DFT results

Compound & Symmetry & Method & Result \\
\hline
Sc$_9$Sn$_3$N$_2$ & No. 164 & r²SCAN & states at Fermi level with spin-orbit coupling 0.63 per eV per atom \\
Ta$_5$MnRu$_6$ & No. 71 & r²SCAN & states at Fermi level with spin-orbit coupling 0.71 per eV per atom; cohesive energy with spin-orbit coupling 6.87 eV/atom \\
tetragonal RuSnBa$_{3}$O$_{7}$ & I4mm, no. 107 & r²SCAN & states at Fermi level with spin-orbit coupling 0.19 per eV per atom \\
Pt$_3$AgP & No. 12 & r²SCAN & states at Fermi level with spin-orbit coupling 0.34 per eV per atom \\
MnPt$_4$Al$_3$ & No. 166 & r²SCAN & states at Fermi level with spin-orbit coupling 0.30 per eV per atom; cohesive energy with spin-orbit coupling 5.23 eV/atom \\
La$_4$Bi$_2$Sb & No. 122 & r2SCAN+rVV10 & states at Fermi level with spin-orbit coupling 0.92 per eV per atom \\
IrIn$_3$Sn & No. 12 & r²SCAN & states at Fermi level with spin-orbit coupling 0.49 per eV per atom \\
La$_6$InTe$_5$ & No. 12 & r2SCAN+rVV10 & states at Fermi level with spin-orbit coupling 0.50 per eV per atom \\
CuMo6Te6 & C2 & r2SCAN+rVV10 & states at Fermi level with spin-orbit coupling 0.34 per eV per atom \\
Mo$_2$Pt & No. 141 & r²SCAN & states at Fermi level with spin-orbit coupling 0.88 per eV per atom \\
YCuSn$_2$ & No. 129 & r²SCAN & states at Fermi level with spin-orbit coupling 0.44 per eV per atom \\
CuSnTe2 & P2/m & r2SCAN+rVV10 & states at Fermi level with spin-orbit coupling 0.27 per eV per atom \\
MnFe$_2$Ir$_5$ & No. 55 & r²SCAN & states at Fermi level with spin-orbit coupling 0.70 per eV per atom; cohesive energy with spin-orbit coupling 5.73 eV/atom \\